Computed values

dielectric-dependent r2SCAN hybrid on r2SCAN geometries predicts that the C vacancy at the Si core of the basal 90° Shockley partial in SiC (carborundum) (space group #186) (4H polytype, Burgers vector 1/3⟨1-100⟩, line along ⟨11-20⟩, glide plane (0001), core structure: glide set, with the single-period reconstruction, one defect per 12.3 Å of line) (remark: the same calculation in r2SCAN missed its lab check in Si; may include the metastable core's own relaxation) has a dislocation binding energy with the Fermi level at the middle of the band gap, positive if attractive, defect charge +2 in the bulk and 0 at the dislocation core of 2.77 eV.